Calculations on a (010)-oriented surface of orthorhombic La3Ni3Zn (space group Cmcm, orthorhombic) (terminated by 2 La, with Ni beneath) with r2SCAN meta-GGA yield an outward shift δz of outer La atoms with respect to mid-slab of -0.39 Å. With r2SCAN+U, we obtain for the (110) surface of NiSeO4 (space group Cmcm) (ending in O over Se and 2 O) an outward shift δz of outer O atoms with respect to mid-slab of 0.02 Å.